YMg2Si2 in P4/mmm | DFT (r2SCAN) | magnetic moment 0.00 μB/atom
(H3O)Cl2 in C2/m | r²SCAN+D4 | magnetic moment 0.00 μB/atom
Fe3C-type Pd3Si | DFT (PBE) | magnetic moment 0.00 μB/atom
HgP2 in No. 33 | r²SCAN+rVV10 | magnetic moment 0.00 μB/atom
CsSn2IrS6 in P-31m | DFT (PBE) | magnetic moment 0.00 μB/atom
GaCrSe2 in R-3m | DFT (PBE) | magnetic moment 0.77 μB/atom
Np3Ru2Bi in No. 123 | DFT (PBE) | magnetic moment 1.86 μB/atom
ScCrB4 in No. 55 | DFT (r2SCAN) | magnetic moment 0.00 μB/atom
U2RuSi3 in P6/mmm | DFT (r2SCAN) | magnetic moment 0.00 μB/atom
NaLiC2O4 in P1 | hybrid DFT (HSE06) | magnetic moment 0.00 μB/atom
LiRuWO6 in No. 60 | r²SCAN+rVV10 | magnetic moment 0.00 μB/atom
Ca2PtRhO6 in No. 11 | DFT (r2SCAN) (remark: the magnetic order is undecided) | magnetic moment 0.10 μB/atom
KAlSiS4 in No. 125 | DFT (r2SCAN) | magnetic moment 0.00 μB/atom
TiGeI6 in No. 148 | rev-vdW-DF2 | magnetic moment 0.00 μB/atom
Tl2TcF6 in No. 164 | r²SCAN+rVV10 | magnetic moment 0.00 μB/atom
Li2EuO2 in P-3m1 | DFT (PBE) | magnetic moment 1.40 μB/atom
Ag2WS4 (silver tungsten sulfide) in No. 112 | DFT (r2SCAN) | magnetic moment 0.00 μB/atom
GdHg6In in No. 194 | DFT (r2SCAN) | magnetic moment 1.02 μB/atom
Co3Cl in No. 139 | DFT (PBE) | magnetic moment 1.30 μB/atom
FeIn2O4(OH) in No. 156 | r²SCAN+rVV10 | magnetic moment 0.00 μB/atom
ZrBeP in P63/mmc | DFT (r2SCAN) | magnetic moment 0.00 μB/atom
DyPd2Si in Pnma | DFT (r2SCAN) (remark: 4f moments left out) | magnetic moment 0.00 μB/atom [measured: saturation moment per atom 1.84 μB (Fe3C type)]
VRh3Ge2 in No. 11 | DFT (r2SCAN) | magnetic moment 0.00 μB/atom
TlFeBr2F in No. 139 | DFT (r2SCAN) | magnetic moment 0.00 μB/atom
Zr3PdPt2Sn3 in No. 156 | DFT (PBE) | magnetic moment 0.00 μB/atom
YCuCdTe3 in No. 160 | r²SCAN+rVV10 | magnetic moment 0.00 μB/atom
KInGeTe4 in No. 82 | r²SCAN+rVV10 | magnetic moment 0.00 μB/atom
AuCu3-type PuPt3 | DFT (r2SCAN) | magnetic moment 1.09 μB/atom
LaGdFeGe2 in C2/m | DFT (PBE) | magnetic moment 0.00 μB/atom
YBiThO6 in No. 44 | DFT (r2SCAN) | magnetic moment 0.00 μB/atom
Tl3Cl5 in No. 111 | r²SCAN+rVV10 | magnetic moment 0.00 μB/atom
CuRh2O4 in No. 227 | DFT (PBE) | magnetic moment 0.14 μB/atom